{"formula": "sapphire (Al₂O₃)", "case": "O–La defect pair (Oᵢ–La_Al), charge +2, spin 1, about C1 symmetry", "xc": "PBEsol on HSE06 geometries", "total aluminum spin population [electrons]": 0.01, "total lanthanum spin population [electrons]": 0.03, "total oxygen spin population [electrons]": 1.96}
{"formula": "w-AlN", "case": "Co substituting for Al (CoAl), charge -1, spin 3/2, about C3v symmetry, nucleus: Al with 4 N at 1.86 to 1.90 Å, 3.07 Å from the atom with the most spin, mean of 3 alike", "xc": "PBEsol on HSE06 geometries", "remark": "the isotropic part lacks core polarization", "isotropic ²⁷Al HFCC [MHz]": 1.37, "²⁷Al anisotropic hyperfine constant b (A∥ = a + 2b) [MHz]": 0.62}
{"formula": "amorphous Ga-Zn-O with Ga:Zn = 1:1", "case": "Ga atom (neighbours O at 1.87, 1.89, 1.92, 1.95 and 2.19 Å; nearest metal Zn at 2.85 Å; 4.44 Å from the defect) at an O vacancy holding one H (charge 0; as H on metal; the missing O was bonded to 2 Ga and 1 Zn; nearest metals Ga at 1.8 Å, Ga at 1.8 Å, Ga at 3.5 Å, Zn at 3.6 Å and Zn at 3.6 Å)", "xc": "LAK on r2SCAN geometries", "remark": "not checked against measurements; a learned potential made the glass; the isotropic part lacks core polarization; this form is never the stable one in HSE06", "⁶⁹Ga isotropic HFC constant [MHz]": 41.7, "smallest-magnitude principal value of the ⁶⁹Ga hyperfine tensor [MHz]": 40.6, "⁶⁹Ga hyperfine principal value (intermediate in magnitude) [MHz]": 40.9, "⁶⁹Ga hyperfine tensor eigenvalue of greatest magnitude [MHz]": 43.5}
{"formula": "SiO2", "sg": "P3121", "case": "(10-10) surface, α-quartz structure, 17.0 Å slab, a corrugated cut whose sides interlock by 1.15 Å, with O outermost on both sides, reconstructed in a cell of 7.31 × 7.31 Å at 96°, on one of the slab's two faces, for the Si atom 1.19 Å below the outermost atom", "xc": "r²SCAN", "remark": "the slab may have begun to change phase, so it may depend on the thickness; may depend on the slab's thickness", "partial charge from Bader analysis [e]": 3.23, "d_min(Si-O) [angstrom]": 1.629}